First-principles data

Calculations on the (10-13) surface of SrAuAs (P63/mmc) with r²SCAN yield an E_surf of 0.80 J/m².

With r²SCAN, we obtain for the (131) facet of ZnTi3O (Cmcm) an E_surf of 2.04 J/m².

With r²SCAN, we obtain for the (100) facet of IrGeAs (P2_1/c) an E_surf of 1.26 J/m².

With r²SCAN, we obtain for the (010) facet of IrSbS (Pca2_1) an E_surf of 0.88 J/m².

With r²SCAN, we obtain for the (21-30) facet of Al3RhCa2 (P6_3/mmc) an E_surf of 1.08 J/m².

Calculations on the (210) facet of MnP-type ruthenium monoarsenide with r²SCAN yield an E_surf of 1.19 J/m².

With r2SCAN+rVV10, we obtain for the (0001) surface of AlSiS (R-3m) an E_surf of 0.12 J/m².

Calculations on the (010) facet of Cu4Te5S (Pmmn) with r²SCAN yield an E_surf of 0.23 J/m².

Calculations on the (2-1-11) surface of CsSn6Te8 (P-3) with r2SCAN+rVV10 (remark: perhaps lowered by a distortion) yield an E_surf of 0.31 J/m².

Calculations on the (111) facet of Rh13Mn3 (Amm2) with r²SCAN yield an E_surf of 2.05 J/m².

Calculations on the (011) facet of NiCo2Ge2 (Pmma) with r²SCAN yield an E_surf of 1.67 J/m².

Calculations on the (001) facet of orthorhombic thulium cobaltite (without spin polarization) with r2SCAN+U yield an E_surf of 2.00 J/m².